Formula	Case	Functional	Remark	Result
HfO2 on InGa3Zn2O8 (both amorphous)	In atom (bonded to 5 O at 2.06 to 2.22 Å; 2.2 Å from the defect's centre; 1.0 Å into the amorphous InGa3Zn2O8 from the interface) at an O vacancy (charge +2; 2.5 Å into the amorphous InGa3Zn2O8 from the interface) in a stack	HSE06 ΔSCF	atoms' shifts narrowly missed their lab check; one small model of the interface; includes a wider rearrangement of the stack	core-level In 3d binding-energy shift (relative to the mean line inside the amorphous InGa3Zn2O8 without the defect) 0.54 eV
non-crystalline InGaZnO4 formed by cooling at 3 kelvin per picosecond	In atom (with a share of the trapped electrons; neighbours O at 2.14, 2.22 and 2.39 Å; nearest metal Ga at 3.22 Å; 4.11 Å from the defect) at interstitial H (charge -1; as a hydroxyl; nearest metals Ga at 2.3 Å, Ga at 2.5 Å, In at 2.7 Å, In at 2.9 Å and Ga at 2.9 Å)	r2SCAN ΔSCF	not checked against measurements; a learned potential made the glass; it may ionize in a larger cell; metals trap two of the electrons, and in HSE06 such forms are almost never as stable as charge +1; includes a lasting rearrangement of the glass; without the cell's charged background, about 0.2 eV higher per unit of positive charge	core-level In 3d binding-energy shift (relative to its element's mean in the defect-free film) -0.98 eV
a-In–Ga–Zn–O with cation ratio In:Ga:Zn = 2:1:1	In atom (neighbours O at 2.08, 2.15, 2.20, 2.24 and 2.26 Å; H at 1.84 Å; nearest metal Zn at 2.94 Å; 1.84 Å from the defect) at interstitial H (charge -1; as H on metal; nearest metals In at 1.8 Å, Zn at 1.9 Å, Zn at 1.9 Å, Zn at 2.3 Å and Ga at 3.2 Å)	LAK ΔSCF on r2SCAN geometries	not checked against measurements; a learned potential made the glass; usually not the lowest form at this charge; without the cell's charged background, about 0.2 eV higher per unit of positive charge	core-level In 3d binding-energy shift (relative to its element's mean in the defect-free film) -0.39 eV
a-In–Ga–Zn–O with cation ratio In:Ga:Zn = 10:1:1	In atom (with a share of the trapped electrons; neighbours O at 2.08, 2.17, 2.19 and 2.20 Å; nearest metal In at 2.92 Å; 2.45 Å from the defect) at an O vacancy holding one H (charge -1; as H on metal; the missing O was bonded to 4 In; nearest metals In at 2.2 Å, In at 2.4 Å, In at 2.5 Å, In at 2.6 Å and In at 2.6 Å)	r2SCAN ΔSCF	not checked against measurements; a learned potential made the glass; it may ionize in a larger cell; metals trap two of the electrons, and in HSE06 such forms are almost never as stable as charge +1; without the cell's charged background, about 0.2 eV higher per unit of positive charge	core-level In 3d binding-energy shift (relative to its element's mean in the defect-free film) -0.28 eV
a-In–Ga–Zn–O with cation ratio In:Ga:Zn = 1:3:2	In atom (with a share of the trapped electrons; neighbours O at 2.10, 2.13, 2.21 and 2.39 Å; nearest metal In at 2.90 Å; 1.77 Å from the defect) at an O vacancy holding one H (charge -1; as H on metal; the missing O was bonded to 2 In and 1 Ga; nearest metals In at 1.4 Å, In at 1.8 Å, Ga at 2.3 Å, Zn at 3.4 Å and Zn at 3.4 Å)	r2SCAN ΔSCF	not checked against measurements; a learned potential made the glass; metals trap two of the electrons, and in HSE06 such forms are almost never as stable as charge +1; without the cell's charged background, about 0.2 eV higher per unit of positive charge	core-level In 3d binding-energy shift (relative to its element's mean in the defect-free film) -0.31 eV
a-In–Ga–Zn–O with cation ratio In:Ga:Zn = 1:1:2	In atom (neighbours O at 2.06, 2.12, 2.13, 2.13 and 2.27 Å; nearest metal Zn at 2.90 Å), melt-quench model no. 2, without defects	r2SCAN ΔSCF	not checked against measurements; a learned potential made the glass	core-level In 3d binding-energy shift (relative to its element's mean in the defect-free film) -0.22 eV
amorphous In-Zn oxide (In:Zn = 1:1)	In atom (with a share of the trapped electrons; neighbours O at 2.18, 2.23, 2.25 and 2.60 Å; nearest metal In at 3.07 Å; 1.58 Å from the defect) at an O vacancy holding one H (charge -1; as H on metal; the missing O was bonded to 2 In and 1 Zn; nearest metals In at 1.6 Å, In at 1.8 Å, Zn at 2.3 Å, In at 3.2 Å and In at 3.3 Å)	r2SCAN ΔSCF	not checked against measurements; a learned potential made the glass; the structure isn't a minimum in HSE06; it may ionize in a larger cell; metals trap two of the electrons, and in HSE06 such forms are almost never as stable as charge +1; without the cell's charged background, about 0.2 eV higher per unit of positive charge	core-level In 3d binding-energy shift (relative to its element's mean in the defect-free film) -0.26 eV
a-In–Ga–Zn–O with cation ratio In:Ga:Zn = 2:1:2	In atom (with a share of the trapped electrons; neighbours O at 2.14, 2.18, 2.33 and 2.60 Å; nearest metal In at 2.81 Å; 4.12 Å from the defect) at interstitial H (charge -1; as a hydroxyl; nearest metals Zn at 2.3 Å, Zn at 2.4 Å, In at 2.5 Å, In at 2.7 Å and In at 3.3 Å)	HSE06 ΔSCF on r2SCAN geometries	not checked against measurements; a learned potential made the glass; metals trap two of the electrons, and in HSE06 such forms are almost never as stable as charge +1; includes a lasting rearrangement of the glass; without the cell's charged background, about 0.2 eV higher per unit of positive charge	core-level In 3d binding-energy shift (relative to its element's mean in the defect-free film) -0.21 eV
a-In–Ga–Zn–O with cation ratio In:Ga:Zn = 2:2:1	In atom (neighbours O at 2.12, 2.13, 2.13, 2.14, 2.34 and 2.61 Å; nearest metal Ga at 3.18 Å), melt-quench model no. 1, without defects	HSE06 ΔSCF on r2SCAN geometries	not checked against measurements; a learned potential made the glass	core-level In 3d binding-energy shift (relative to its element's mean in the defect-free film) 0.22 eV
a-In–Ga–Zn–O with cation ratio In:Ga:Zn = 3:1:2	In atom (neighbours O at 2.05, 2.14 and 2.15 Å; H at 1.80 and 2.18 Å; nearest metal Zn at 3.25 Å; 1.8 Å from the defect) at an O vacancy holding two H (charge 0; as two H on metals; the missing O was bonded to 2 In and 1 Ga; nearest metals In at 1.8 Å, Ga at 2.1 Å, In at 2.4 Å, Ga at 3.1 Å and Zn at 3.4 Å)	HSE06 ΔSCF on r2SCAN geometries	not checked against measurements; a learned potential made the glass; includes a lasting rearrangement of the glass	core-level In 3d binding-energy shift (relative to its element's mean in the defect-free film) 0.18 eV
indium monophosphide	substitutional magnesium impurity at the indium site, charge -1, atom: In with 4 P at 2.53 to 2.57 Å, 4.1 Å from the defect	HSE06 ΔSCF on r2SCAN geometries	such values missed their lab check, which had only other elements; one k-point can split like atoms by about 0.3 eV	core-level In 3d binding-energy shift (relative to the perfect crystal) -0.29 eV
c-indium sesquioxide	substitutional bromine impurity at the oxygen site, charge +3, atom: In with 4 O at 2.04 to 2.11 Å and 1 Br at 2.57 Å, 2.6 Å from the defect	HSE06 ΔSCF on r2SCAN geometries	such values missed their lab check, which had only other elements	core-level In 3d binding-energy shift (relative to the same site in the perfect crystal) 1.71 eV; core-level In 3d binding-energy shift (relative to the mean over In's sites in the perfect crystal) 1.72 eV